Simulation summary

[r2SCAN+rVV10] α-cristobalite SiO2(101) surface with 4.9 single silanol groups per nm², Ti atom (bonded to 4 O, and to O of the surface) of intact adsorbed Ti(OEt)4, adsorbate coverage of 0.61 per nm²: shortest Ti–O bond = 1.79 Å, max. Ti-O bond distance = 1.89 Å, Ti–O bond length to the surface = 2.43 Å, height h above the top non-H atom of the adsorbate-free slab = 2.1 Å